Relaxed structures from a DFT study of interstitial Mg at the threading mixed (a+c) dislocation in AlN (P63mc)

They can include metastable forms and reference structures, such as a clean host or a free molecule. Learned potentials proposed many of the starting structures, and made any amorphous part.

The defect in the dipole's cell (Al336MgN336, charge +1, net moment 1 μB), relaxed in r2SCAN:
673
Lattice="18.421 -18.8895 1.8583 18.7425 18.8895 -2.6399 0 0 9.9566" pbc="T T T"
N 13.6 11.739 -1.663
N 22.901 11.662 -1.54
Al 27.477 7.257 -1.416
N 16.739 11.726 -1.436
N 19.847 11.697 -1.407
Al 25.934 9.869 -1.273
N 21.577 14.38 -1.262
N 18.511 14.417 -1.202
N 15.418 14.464 -1.236
Al 26.06 4.593 -1.053
Al 24.429 7.22 -1.085
Al 13.518 9.908 -1.121
Al 15.116 7.192 -0.986
Al 22.876 9.879 -0.996
Al 24.465 12.531 -1.016
Al 18.261 7.211 -0.876
Al 21.364 7.208 -0.909
Al 16.669 9.905 -0.916
Al 19.793 9.895 -0.878
Al 15.182 12.62 -0.862
N 17.325 17.149 -0.908
N 20.403 17.102 -0.946
Al 27.878 2.042 -0.755
Al 16.831 4.514 -0.795
Al 19.951 4.522 -0.771
Al 23.023 4.534 -0.849
Al 18.322 12.595 -0.759
Al 21.417 12.574 -0.806
Al 24.817 1.883 -0.689
Al 34.517 0.99 -0.594
Al 31.457 1.2 -0.583
Al 18.67 1.824 -0.584
Al 21.751 1.829 -0.613
Al 29.551 -0.429 -0.525
Al 17.01 15.324 -0.524
Al 20.099 15.287 -0.544
Al 26.57 -0.722 -0.434
N 31.835 4.643 -0.321
Al 18.921 18.01 -0.236
Al 9.442 0.456 -0.068
Al 33.4 3.691 -0.077
Mg 28.651 -3.432 -0.049
N 7.092 4.411 -0.01
Al 6.556 0.782 0.064
Al 3.503 0.871 0.079
Al 13.176 -3.678 0.229
N 30.658 -4.355 0.276
N 28.969 4.651 0.329
N 8.83 7.087 0.304
Al 5.428 3.538 0.396
N 10.376 4.267 0.485
N 27.43 7.261 0.461
N 10.397 9.887 0.458
Al 30.423 -6.22 0.62
N 8.723 -4.659 0.631
Al 8.62 3.432 0.607
N 25.894 9.891 0.611
Al 11.767 -6.364 0.703
Al 30.523 3.865 0.745
Al 7.188 6.201 0.704
N 11.964 7.11 0.663
N 7.175 -7.266 0.79
N 26.049 4.563 0.829
N 24.411 7.218 0.802
N 13.528 9.922 0.797
Al 29.007 6.42 0.877
N 15.129 7.187 0.927
N 22.85 9.894 0.895
N 24.413 12.568 0.871
Al 10.255 -9.009 0.971
Al 10.275 -3.861 0.996
N 32.662 -1.611 0.986
N 13.676 4.411 0.968
N 23.035 4.519 1.043
Al 10.36 6.118 1.049
N 18.269 7.209 1.027
N 21.362 7.207 0.986
Al 27.467 9.021 1.034
N 16.67 9.919 0.991
N 19.781 9.907 1.021
N 15.163 12.647 1.043
Al 32.285 -3.478 1.134
N 27.939 1.948 1.122
N 16.851 4.496 1.112
N 19.968 4.511 1.129
N 18.294 12.619 1.143
N 21.377 12.601 1.089
Al 8.747 -6.405 1.2
N 5.83 -4.57 1.172
N 24.853 1.844 1.214
Al 11.933 8.959 1.211
N 29.566 -0.543 1.336
N 34.5 1.03 1.31
N 31.444 1.342 1.291
N 12.498 1.614 1.329
N 15.6 1.766 1.311
N 18.691 1.806 1.318
N 21.775 1.813 1.287
Al 25.976 6.356 1.302
N 26.582 -0.79 1.449
Al 27.603 3.74 1.392
Al 13.555 6.255 1.427
Al 24.407 8.993 1.37
Al 13.524 11.751 1.405
N 20.033 15.325 1.354
N 16.93 15.354 1.373
N 7.797 -1.964 1.502
N 20.497 -0.898 1.517
N 23.56 -0.881 1.492
Al 12.155 3.441 1.542
Al 22.922 6.315 1.542
Al 15.083 9.012 1.483
Al 22.915 11.657 1.549
N 4.734 -1.831 1.618
N 11.316 -1.331 1.63
N 14.344 -0.992 1.63
N 17.424 -0.913 1.56
Al 24.597 3.649 1.635
Al 16.714 6.313 1.606
Al 19.836 6.315 1.638
Al 18.227 9.01 1.599
Al 21.334 8.993 1.561
Al 16.706 11.715 1.64
N 22.316 -14.391 1.718
N 19.197 -14.34 1.737
Al 7.39 -3.743 1.732
N 19.219 -3.609 1.74
N 22.294 -3.608 1.709
N 25.361 -3.562 1.729
Al 34.28 -0.812 1.667
Al 15.316 3.584 1.719
Al 21.538 3.62 1.747
Al 19.839 11.685 1.673
N 18.867 18.052 1.66
Al 31.327 -0.561 1.79
N 9.413 0.488 1.794
Al 18.443 3.617 1.774
N 33.374 3.774 1.793
Al 15.274 14.444 1.756
Al 21.558 14.359 1.822
N 16.13 -14.282 1.891
N 20.921 -11.69 1.872
N 24.068 -11.748 1.93
N 22.538 -9.025 1.925
N 20.924 -6.316 1.862
N 24.048 -6.319 1.894
N 16.162 -3.631 1.855
Al 23.35 0.933 1.923
Al 26.444 1.029 1.879
Al 29.582 1.354 1.927
Al 18.47 14.387 1.865
Al 18.853 -17.976 1.976
N 17.821 -11.651 1.969
N 25.675 -9.057 2.048
N 19.419 -8.995 1.95
N 17.833 -6.309 1.951
N 27.18 -6.348 2.038
Al 4.408 -3.639 1.995
Al 28.195 -1.567 2.032
N 6.563 0.823 1.953
Al 14.122 0.837 2.008
N 3.515 0.9 1.977
Al 17.187 0.902 1.986
Al 20.266 0.914 1.965
N 16.333 -8.984 2.122
N 13.147 -3.756 2.095
N 28.549 -3.505 2.132
Al 33.04 1.989 2.083
Al 20.38 17.075 2.128
Al 20.728 -15.296 2.226
N 14.753 -11.619 2.238
N 14.773 -6.341 2.176
Al 18.996 -1.798 2.197
Al 22.064 -1.792 2.163
Al 25.131 -1.745 2.157
Al 11.173 0.526 2.178
Al 17.305 17.117 2.159
Al 17.658 -15.256 2.31
Al 26.899 -4.522 2.303
Al 15.936 -1.821 2.276
Al 9.486 -1.48 2.336
Al 6.35 -1.013 2.288
N 5.449 3.574 2.303
Al 22.464 -12.622 2.427
N 13.263 -8.973 2.439
Al 17.724 -4.505 2.443
Al 20.78 -4.506 2.361
Al 23.859 -4.494 2.375
Al 12.895 -1.966 2.392
Al 3.255 -0.921 2.355
Al 19.366 -12.581 2.453
Al 20.973 -9.905 2.506
Al 19.393 -7.201 2.514
Al 22.488 -7.216 2.477
N 30.4 -6.248 2.508
N 8.635 3.441 2.498
N 30.408 3.722 2.521
Al 16.309 -12.541 2.639
Al 17.892 -9.881 2.612
Al 24.087 -9.947 2.552
Al 25.608 -7.237 2.585
N 11.714 -6.34 2.581
Al 14.712 -4.549 2.646
N 7.217 6.223 2.613
N 11.719 -11.597 2.654
Al 27.233 -9.967 2.748
Al 16.338 -7.203 2.683
Al 8.194 1.598 2.657
Al 5.114 1.745 2.668
Al 2.034 1.802 2.679
N 10.145 -3.656 2.768
Al 31.964 4.627 2.792
N 28.95 6.389 2.752
Al 14.833 -9.856 2.87
N 10.204 -8.991 2.851
Al 28.766 -7.17 2.864
Al 30.39 -4.385 2.87
N 27.421 8.996 2.916
Al 13.282 -12.491 3.022
Al 13.294 -7.205 3.003
N 32.148 -3.503 3.049
N 10.415 6.125 2.972
N 8.689 -6.356 3.079
Al 11.703 -4.55 3.099
Al 7.097 4.375 3.054
N 11.965 8.967 3.128
N 25.929 6.318 3.188
Al 11.787 -9.847 3.257
N 27.522 3.663 3.258
N 13.582 6.248 3.337
N 24.372 8.974 3.258
N 13.51 11.841 3.316
Al 10.263 -7.24 3.445
N 12.139 3.452 3.435
Al 29.055 4.653 3.41
N 22.886 6.29 3.436
Al 8.8 7.082 3.368
N 15.089 9.033 3.392
N 22.9 11.661 3.438
N 24.543 3.609 3.525
N 16.708 6.307 3.51
N 19.814 6.3 3.538
N 18.221 9.016 3.502
N 21.315 8.987 3.456
Al 10.357 9.899 3.529
N 16.708 11.751 3.549
N 7.286 -3.659 3.597
N 34.233 -0.783 3.555
N 15.296 3.566 3.625
N 21.496 3.589 3.646
Al 10.417 4.297 3.57
Al 27.473 7.259 3.559
N 19.84 11.697 3.572
N 31.321 -0.586 3.653
N 18.412 3.594 3.678
Al 11.944 7.127 3.723
Al 25.933 9.87 3.705
N 21.581 14.378 3.714
N 15.386 14.529 3.701
Al 8.84 -4.619 3.75
N 23.317 0.898 3.827
N 26.419 0.998 3.786
N 29.539 1.258 3.815
Al 13.487 9.956 3.846
N 18.521 14.413 3.767
N 18.857 -17.948 3.875
Al 7.221 -7.248 3.888
N 4.333 -3.592 3.885
N 28.122 -1.552 3.903
N 14.097 0.803 3.903
N 17.155 0.87 3.885
N 20.23 0.882 3.866
Al 26.058 4.588 3.923
Al 24.428 7.218 3.893
Al 28.292 -3.407 4.015
N 33 2.031 3.971
Al 13.651 4.456 4.029
Al 15.107 7.208 3.989
Al 22.875 9.879 3.982
Al 24.464 12.53 3.962
N 20.412 17.102 4.03
N 20.741 -15.27 4.128
N 18.959 -1.831 4.096
N 22.034 -1.822 4.065
N 25.114 -1.779 4.065
Al 32.654 -1.712 4.053
N 11.153 0.557 4.052
Al 23.024 4.532 4.131
Al 18.257 7.217 4.101
Al 21.363 7.208 4.069
Al 16.656 9.922 4.06
Al 19.79 9.896 4.1
Al 15.148 12.675 4.103
N 17.348 17.162 4.067
N 17.658 -15.229 4.204
N 15.896 -1.86 4.171
N 9.43 -1.379 4.237
N 6.29 -0.958 4.189
Al 27.921 2.018 4.227
Al 16.829 4.519 4.182
Al 19.95 4.524 4.207
Al 18.317 12.597 4.218
Al 21.416 12.573 4.171
N 19.363 -12.563 4.349
N 22.476 -12.598 4.33
Al 5.841 -4.592 4.271
N 17.682 -4.533 4.336
N 20.75 -4.528 4.261
N 23.839 -4.516 4.284
N 26.86 -4.497 4.269
N 12.877 -2.021 4.269
N 3.195 -0.874 4.253
Al 24.828 1.876 4.298
N 20.967 -9.898 4.405
N 19.368 -7.211 4.41
N 22.478 -7.224 4.381
Al 29.585 -0.594 4.375
Al 34.491 0.968 4.37
Al 31.382 1.195 4.354
Al 12.5 1.682 4.399
Al 15.584 1.798 4.386
Al 18.67 1.826 4.395
Al 21.754 1.83 4.367
Al 17.058 15.338 4.437
Al 20.11 15.288 4.431
N 16.292 -12.517 4.525
N 17.87 -9.875 4.504
N 24.1 -9.934 4.458
N 25.624 -7.226 4.496
N 14.65 -4.585 4.529
Al 26.584 -0.751 4.546
N 8.143 1.662 4.547
Al 17.377 -17.04 4.602
N 16.295 -7.215 4.571
Al 7.745 -2.039 4.602
Al 17.409 -0.888 4.639
Al 20.479 -0.88 4.597
Al 23.545 -0.863 4.574
N 1.983 1.844 4.577
N 5.07 1.793 4.566
N 31.925 4.74 4.648
N 27.262 -9.968 4.665
N 29.808 -4.332 4.679
Al 4.705 -1.863 4.696
Al 11.29 -1.207 4.726
Al 14.333 -0.947 4.707
Al 18.941 18.015 4.743
Al 19.241 -14.372 4.819
Al 22.341 -14.418 4.793
N 14.797 -9.857 4.754
N 28.776 -7.165 4.781
Al 19.208 -3.591 4.822
Al 22.274 -3.59 4.792
Al 25.357 -3.558 4.829
N 13.245 -12.491 4.896
N 13.237 -7.231 4.886
Al 20.917 -6.303 4.939
Al 16.163 -3.603 4.941
Al 9.441 0.456 4.91
Al 33.416 3.698 4.891
Al 16.209 -14.311 4.986
Al 24.067 -11.754 5.001
Al 20.94 -11.7 4.951
Al 19.434 -8.99 5.032
Al 22.533 -9.02 5.001
Al 17.841 -6.292 5.034
Al 24.021 -6.307 4.964
N 11.618 -4.629 4.966
Al 6.555 0.782 5.042
N 7.094 4.415 4.97
Al 17.866 -11.659 5.056
N 11.739 -9.868 5.138
Al 25.661 -9.039 5.115
Al 27.141 -6.229 5.12
Al 3.499 0.871 5.056
Al 16.368 -8.973 5.21
Al 13.176 -3.677 5.207
Al 14.823 -11.62 5.325
N 10.205 -7.271 5.324
Al 14.797 -6.315 5.27
N 28.937 4.721 5.271
N 8.836 7.101 5.286
Al 5.43 3.539 5.375
N 27.417 7.285 5.44
N 10.415 9.923 5.447
Al 13.311 -8.975 5.533
Al 30.26 -6.125 5.501
N 10.376 4.271 5.464
N 8.723 -4.659 5.609
Al 8.621 3.435 5.586
Al 30.549 4.1 5.61
N 11.967 7.118 5.641
N 25.889 9.899 5.589
Al 11.766 -6.364 5.681
Al 7.193 6.208 5.683
Al 11.784 -11.609 5.752
N 7.174 -7.266 5.767
N 26.043 4.574 5.803
N 24.407 7.221 5.78
N 13.534 9.942 5.761
N 24.412 12.571 5.849
Al 10.253 -9.008 5.946
N 13.676 4.413 5.945
Al 28.995 6.47 5.853
N 15.128 7.191 5.901
N 22.849 9.895 5.873
Al 10.275 -3.861 5.972
N 32.745 -1.519 5.983
N 23.04 4.516 6.022
Al 10.363 6.124 6.027
N 18.269 7.209 6.004
N 21.362 7.206 5.964
Al 27.462 9.038 6.014
N 16.671 9.922 5.967
N 19.782 9.906 5.999
N 15.191 12.688 6.016
N 5.831 -4.57 6.149
Al 29.987 -3.178 6.063
N 29.745 -1.307 6.118
N 28.047 1.976 6.128
N 16.852 4.497 6.089
N 19.971 4.51 6.107
N 18.305 12.624 6.121
N 21.381 12.602 6.067
Al 8.745 -6.405 6.178
N 24.894 1.837 6.195
Al 11.945 8.969 6.187
N 34.517 1.049 6.273
N 31.363 1.272 6.268
N 12.499 1.615 6.306
N 15.603 1.767 6.29
N 18.698 1.806 6.296
N 21.792 1.81 6.267
Al 27.605 3.775 6.347
Al 25.971 6.365 6.279
Al 24.406 8.996 6.348
N 20.054 15.328 6.33
N 16.993 15.369 6.339
Al 32.607 -3.279 6.446
N 26.704 -0.82 6.44
Al 13.556 6.257 6.405
Al 13.565 11.757 6.377
N 17.321 -17.001 6.497
N 7.799 -1.964 6.48
N 17.431 -0.913 6.538
N 20.514 -0.899 6.497
N 23.603 -0.887 6.472
Al 12.157 3.442 6.521
Al 22.922 6.314 6.52
Al 15.087 9.012 6.458
Al 21.334 8.993 6.54
Al 22.917 11.658 6.527
N 4.737 -1.831 6.595
N 11.318 -1.329 6.608
N 14.348 -0.991 6.608
Al 24.605 3.645 6.612
Al 16.715 6.313 6.583
Al 19.837 6.314 6.616
Al 18.229 9.009 6.577
Al 16.722 11.712 6.613
N 18.879 18.058 6.641
N 22.318 -14.389 6.697
N 19.2 -14.342 6.714
Al 7.391 -3.744 6.71
N 19.234 -3.607 6.719
N 22.336 -3.606 6.693
Al 34.34 -0.762 6.661
Al 15.318 3.585 6.697
Al 21.542 3.618 6.725
Al 19.845 11.684 6.652
N 20.934 -6.313 6.84
N 16.169 -3.629 6.833
N 25.516 -3.583 6.75
Al 31.291 -0.561 6.771
N 9.414 0.488 6.772
Al 26.52 1.026 6.844
Al 18.446 3.617 6.752
N 33.36 3.747 6.761
Al 15.431 14.428 6.842
Al 21.57 14.358 6.802
N 16.149 -14.277 6.871
N 20.926 -11.688 6.85
N 24.074 -11.74 6.909
N 17.831 -11.646 6.948
N 19.425 -8.991 6.929
N 22.544 -9.019 6.905
N 17.84 -6.304 6.928
N 24.064 -6.316 6.87
N 6.564 0.823 6.931
Al 20.277 0.913 6.943
Al 23.378 0.93 6.901
Al 18.508 14.389 6.854
Al 18.843 -17.98 6.95
N 25.692 -9.036 7.023
N 27.232 -6.268 7.043
Al 4.411 -3.639 6.972
Al 14.124 0.838 6.986
N 3.518 0.9 6.954
Al 17.192 0.902 6.964
Al 33.035 1.955 7.027
N 16.344 -8.972 7.099
N 13.151 -3.754 7.073
Al 22.091 -1.79 7.143
Al 25.193 -1.749 7.134
Al 29.764 1.95 7.077
Al 20.389 17.076 7.11
Al 20.73 -15.297 7.204
N 14.782 -11.587 7.209
N 14.778 -6.336 7.154
Al 19.007 -1.796 7.175
Al 28.24 -1.675 7.217
Al 11.174 0.526 7.156
Al 17.323 17.125 7.15
Al 17.663 -15.262 7.286
Al 20.804 -4.502 7.339
Al 23.932 -4.491 7.35
Al 15.941 -1.82 7.254
Al 9.488 -1.482 7.314
Al 6.353 -1.013 7.266
Al 3.261 -0.92 7.333
N 5.45 3.575 7.282
Al 19.371 -12.581 7.431
Al 22.468 -12.618 7.405
N 13.27 -8.964 7.417
Al 17.733 -4.501 7.42
Al 12.898 -1.964 7.369
N 30.392 3.725 7.37
Al 20.978 -9.902 7.484
Al 24.099 -9.934 7.527
Al 19.401 -7.197 7.491
Al 22.502 -7.208 7.458
N 30.473 -6.109 7.488
N 28.871 -3.587 7.463
N 8.637 3.441 7.477
Al 16.319 -12.535 7.615
N 11.73 -11.58 7.636
Al 17.898 -9.877 7.59
Al 25.643 -7.206 7.551
N 11.716 -6.336 7.559
Al 14.716 -4.546 7.624
Al 27.147 -4.476 7.597
Al 8.195 1.597 7.634
Al 5.116 1.746 7.646
N 7.219 6.224 7.592
Al 27.246 -9.947 7.73
Al 16.344 -7.195 7.661
N 10.147 -3.653 7.744
Al 2.038 1.804 7.656
N 28.958 6.377 7.732
Al 14.847 -9.836 7.848
N 10.203 -8.984 7.828
Al 28.832 -7.114 7.846
Al 31.974 4.59 7.776
N 10.418 6.123 7.949
N 27.424 8.994 7.896
Al 13.322 -12.426 8.002
Al 13.297 -7.197 7.98
Al 7.098 4.375 8.032
N 8.69 -6.353 8.057
Al 11.704 -4.546 8.076
N 11.982 8.954 8.104
Al 11.79 -9.83 8.233
N 27.533 3.687 8.219
N 25.93 6.322 8.165
N 24.374 8.975 8.237
Al 30.685 -4.377 8.348
N 32.383 -3.378 8.261
N 13.586 6.241 8.316
Al 8.804 7.081 8.344
Al 10.264 -7.234 8.423
N 12.14 3.45 8.413
Al 29.068 4.661 8.429
N 22.887 6.291 8.414
N 15.112 9.003 8.369
N 21.318 8.987 8.435
N 24.545 3.616 8.501
Al 10.416 4.294 8.547
N 16.715 6.297 8.488
N 19.817 6.297 8.516
N 18.232 9.007 8.479
Al 10.381 9.897 8.5
N 7.288 -3.658 8.575
N 34.264 -0.742 8.55
N 31.275 -0.552 8.641
N 15.297 3.563 8.603
N 21.498 3.588 8.623
Al 8.842 -4.616 8.728
N 26.402 1.018 8.732
N 18.414 3.591 8.655
Al 11.947 7.118 8.702
N 20.229 0.88 8.843
N 23.313 0.897 8.801
N 29.599 1.424 8.844
N 18.862 -17.944 8.852
Al 7.22 -7.243 8.867
N 4.339 -3.591 8.862
N 14.096 0.802 8.881
N 17.154 0.868 8.863
N 33.03 2.032 8.914
N 22.035 -1.824 9.041
N 25.119 -1.776 9.027
N 28.163 -1.461 9.018
N 11.153 0.556 9.03
Al 13.652 4.452 9.008
N 20.741 -15.269 9.106
N 15.896 -1.861 9.149
N 18.959 -1.832 9.073
Al 32.678 -1.614 9.066
N 17.658 -15.225 9.182
Al 5.845 -4.59 9.249
N 20.755 -4.53 9.237
N 23.856 -4.521 9.245
N 12.877 -2.022 9.248
N 9.431 -1.379 9.216
N 6.292 -0.957 9.168
N 3.2 -0.872 9.232
N 19.361 -12.563 9.327
N 22.475 -12.599 9.307
N 17.682 -4.535 9.313
N 20.967 -9.898 9.383
N 24.101 -9.939 9.434
N 19.369 -7.212 9.388
N 22.484 -7.223 9.362
Al 12.5 1.68 9.378
Al 15.583 1.795 9.365
N 16.284 -12.526 9.503
N 17.868 -9.878 9.482
N 25.63 -7.25 9.459
N 14.65 -4.587 9.507
N 26.947 -4.528 9.465
Al 23.547 -0.865 9.548
N 8.144 1.661 9.525
N 5.072 1.792 9.544
Al 17.387 -17.031 9.58
N 27.273 -9.961 9.645
N 16.294 -7.219 9.55
Al 7.746 -2.039 9.58
Al 17.409 -0.89 9.617
Al 20.48 -0.882 9.574
N 1.989 1.846 9.555
N 14.792 -9.869 9.735
Al 4.708 -1.862 9.675
Al 11.29 -1.208 9.704
Al 14.333 -0.949 9.685
Al 19.241 -14.371 9.797
Al 22.341 -14.418 9.771
N 28.859 -7.136 9.758
Al 19.21 -3.593 9.798
Al 22.284 -3.595 9.76
Al 25.376 -3.561 9.788
N 13.237 -12.522 9.882
Al 20.939 -11.7 9.928
N 13.236 -7.233 9.864
Al 20.92 -6.304 9.916
Al 24.036 -6.307 9.937
N 11.617 -4.629 9.943
Al 16.163 -3.604 9.919
Al 16.198 -14.323 9.959
Al 24.065 -11.757 9.978
Al 17.86 -11.664 10.033
Al 19.433 -8.991 10.01
Al 22.535 -9.021 9.977
Al 17.841 -6.295 10.013
N 11.74 -9.872 10.114
Al 25.659 -9.051 10.092
Al 27.16 -6.303 10.094
Al 16.365 -8.979 10.19
Al 14.797 -6.317 10.249
Al 14.818 -11.634 10.314
N 10.205 -7.273 10.302
Al 13.31 -8.977 10.513
Al 11.787 -11.61 10.735
N 17.337 -16.991 11.478
